Within PET-OMat-S (machine-learned potential), Sn7Se6Te in No. 12 is found to have a heat of formation of -0.42 eV per atom. Sc3BiTe5Se in P21/m was studied in PBEsol, where its heat of formation equals -0.97 eV per atom. Within MACE-MPA-0 (machine-learned potential), Cd2Zn2TeS3 in Cm is found to have a heat of formation of -0.64 eV per atom. Within HSE06, HfTi2Pt4Sb4 in Ama2 is found to have a heat of formation of -1.00 eV per atom. Within rev-vdW-DF2, Zn2AgMgTe4 in No. 40 (remark: doubtful: it includes the strain energy of another functional's geometry) is found to have a heat of formation of -0.37 eV per atom. Within PBEsol, In3Ag4Sb in No. 65 is found to have a heat of formation of 0.12 eV per atom. Ni4PtCo2 in No. 44 was studied in HSE06 (remark: doubtful: it includes the strain energy of another functional's geometry), where its heat of formation equals -0.15 eV per atom. Within PBEsol, Ba4Li8SnBiAs6 in I-42m is found to have a heat of formation of -0.79 eV per atom. Pb6SiGeO2 in No. 123 was studied in LDA, where its heat of formation equals -0.26 eV per atom. PbSi5 in No. 42 was studied in r2SCAN, where its heat of formation equals 0.28 eV per atom. Co3Pb in Cmcm was studied in r2SCAN (remark: doubtful: it relaxed to a cell whose proportions differ from the given one's by over 8%), where its heat of formation equals 0.44 eV per atom. Within MACE-MPA-0 (machine-learned potential), FeAg2Al3Ga3 in P-62m is found to have a heat of formation of -0.10 eV per atom. WSSe in P3m1 (P3m1 order with 33% unlike pairs) was studied in rev-vdW-DF2, where its heat of formation equals -0.75 eV per atom. CuNi2Zr3 in No. 123 was studied in SevenNet-0 (machine-learned potential), where its heat of formation equals -0.26 eV per atom. InCu6Ba2 in No. 164 was studied in TM, where its heat of formation equals 0.14 eV per atom. MgBa5 in No. 123 was studied in PET-OMat-S (machine-learned potential), where its heat of formation equals -0.01 eV per atom. Within PBEsol, Hf2P3 in No. 63 is found to have a heat of formation of -0.93 eV per atom. Within SCAN, Ga3Ru2Ti3 in No. 189 (remark: doubtful: it includes the strain energy of another functional's geometry) is found to have a heat of formation of -0.59 eV per atom. Cd3AuSr4 in No. 25 was studied in r2SCAN+rVV10, where its heat of formation equals -0.42 eV per atom. TaMo3 in Immm was studied in RPA@r2SCAN, where its heat of formation equals -0.12 eV per atom. Within HSE06, HgCoS2 in R-3m (remark: doubtful: it includes the strain energy of another functional's geometry) is found to have a heat of formation of -0.25 eV per atom. Within SevenNet-0 (machine-learned potential), Pt2Li in No. 227 is found to have a heat of formation of -0.43 eV per atom. Within PBEsol, Al3InBAs5 in No. 160 is found to have a heat of formation of -0.13 eV per atom. Rb2BaIrO4 in P-4m2 was studied in SevenNet-0 (machine-learned potential), where its heat of formation equals -1.53 eV per atom. TaScS4 in No. 10 was studied in LDA, where its heat of formation equals -1.45 eV per atom. Within r2SCAN+rVV10, FeMg3O4 in No. 65 (remark: not the ground state) is found to have a heat of formation of -2.57 eV per atom. Within r2SCAN, NbTaCr2C4 in No. 74 (Imma atomic arrangement with 46% mixed pairs) is found to have a heat of formation of -0.32 eV per atom. Within PBEsol, Mn8N in No. 225 (remark: doubtful) is found to have a heat of formation of -0.20 eV per atom. BiNaSTe in No. 160 was studied in RPA@r2SCAN (remark: doubtful: it includes the strain energy of another functional's geometry), where its heat of formation equals -0.78 eV per atom. W3NbSe7Te in No. 156 was studied in LDA (remark: doubtful: it includes the strain energy of another functional's geometry), where its heat of formation equals -0.60 eV per atom. Within LDA, potassium hexafluorobromate(V) (KBrF6) in No. 166 (remark: doubtful: it includes the strain energy of another functional's geometry) is found to have a heat of formation of -1.79 eV per atom. Within PBEsol, TlPt6Cr in No. 123 is found to have a heat of formation of -0.13 eV per atom.